Simulation summary

We ran r²SCAN on Hf2Pd (I4/mmm) and found that its lowest optical phonon at the zone centre (negative if imaginary) is 113.1 cm⁻¹. When rocksalt ZrN (No. 225) (under uniaxial strain of +1.5% in the [001] direction) is calculated with MACE-MPA-0 (machine-learned potential), the lowest optical phonon at the zone centre (negative if imaginary) is 387.5 cm⁻¹. We ran PET-OMAD-S (machine-learned potential) on Ca3P2As4I4 (P3m1) (remark: doubtful: it relaxed to a cell whose proportions differ from the given one's by over 8%) and found that its lowest optical phonon at the zone centre (negative if imaginary) is -77.87 cm⁻¹. When AlB2N2P (No. 8) is calculated with LDA, the lowest optical phonon at the zone centre (negative if imaginary) is 184.6 cm⁻¹. We ran PBEsol on InGaAlP3 (No. 44) and found that its lowest optical phonon at the zone centre (negative if imaginary) is 73.57 cm⁻¹. We ran PBE on cubic perovskite PbMoO3 (No. 221) (external pressure of 4 GPa) and found that its lowest optical phonon at the zone centre (negative if imaginary) is 76.01 cm⁻¹. We ran r²SCAN on WMoO6 (P4mm) and found that its lowest optical phonon at the zone centre (negative if imaginary) is -225.1 cm⁻¹. We ran MACE-MPA-0 (machine-learned potential) on Ni4Au3Ag2Sn3 (P-3m1) and found that its lowest optical phonon at the zone centre (negative if imaginary) is 32.11 cm⁻¹. When Ti2Pt2SiGe (No. 115) (under uniaxial strain of -3.6% in the [100] direction) is calculated with r²SCAN, the lowest optical phonon at the zone centre (negative if imaginary) is 113.2 cm⁻¹. When RbWO3 (No. 221) is calculated with PET-OMat-S (machine-learned potential), the lowest optical phonon at the zone centre (negative if imaginary) is 149.9 cm⁻¹. When AgCuNiIn (No. 216) is calculated with PBEsol, the lowest optical phonon at the zone centre (negative if imaginary) is 142.9 cm⁻¹. When GaVC2 (P63mc) is calculated with PBEsol, the lowest optical phonon at the zone centre (negative if imaginary) is 82.01 cm⁻¹. We ran PBE on Ti2CN (No. 123) and found that its lowest optical phonon at the zone centre (negative if imaginary) is 287.8 cm⁻¹. We ran PET-OMAD-S (machine-learned potential) on MgPbSSe (R3m) and found that its lowest optical phonon at the zone centre (negative if imaginary) is 72.19 cm⁻¹. When a two-dimensional structure of ZrS2 is calculated with MACE-MPA-0 (machine-learned potential), the lowest optical phonon at the zone centre (negative if imaginary) is 169.4 cm⁻¹. When SnWO5 (No. 6) is calculated with SevenNet-l3i5 (machine-learned potential), the lowest optical phonon at the zone centre (negative if imaginary) is -41.96 cm⁻¹.